DFT results

PBEsol run on CaNO₂Ta [P4mm] finished: ΔEf = -2.39 eV/atom
MACE-MPA-0 (machine-learned potential) run on Bi₂O₆Zn [C2] finished: ΔEf = -1.02 eV/atom
HSE06 run on BaLaPSe [R3m] finished: ΔEf = -1.95 eV/atom
HSE06 run on Ag₃F₇Hf [R3m] (remark: doubtful: it includes the strain energy of another functional's geometry) finished: ΔEf = -2.43 eV/atom